Calculated properties

Formula; System; Method; Remark; Stable charge with the Fermi level at the VBM of amorphous InGa3Zn2O8 [e]; Stable charge with the Fermi level at the CBM of amorphous InGa3Zn2O8 [e]
O-vacancy defect with NH added, near the a-Al₂O₃/a-InGa₃Zn₂O₈ heterointerface; distance from interface 1 into the amorphous InGa₃Zn₂O₈: 0.3 Å; hybrid DFT (HSE06); "one site in one model; shallow levels aren't counted; the passivant doesn't stay bonded at the defect"; 2; 0.00
oxygen vacancy with incorporated sulfur near the interface between amorphous HfO₂ and the amorphous InGa₃Zn₂O₈ beneath it; distance from interface 1 into the amorphous InGa₃Zn₂O₈: 0.7 Å; HISS; "one site in one model; shallow levels aren't counted; includes a wider rearrangement of the stack"; 4; 0.00